Formula, Case, Theory, Remark, Net spin on all the Ge atoms [electrons], Net spin on all the N atoms [electrons], Net spin on all the O atoms [electrons], Net spin on all the Y atoms [electrons]
quartz-type germanium oxide, "Y–N defect pair (YGe–NO), charge state +1, total spin 1/2, approximate point group C1", r2SCAN on HSE06 geometries, "a lower, rearranged state exists", 0.00, 0.68, 0.32, 0.00